PET-MAD-S 1.6 (machine-learned potential) run on Pt4TeSSe6 in Pm (remark: doubtful: it includes the strain energy of another functional's geometry) finished: energy of mixing from Pt2SSe3 and Pt2TeSe3 in the P2/m structure = 6.082 meV/atom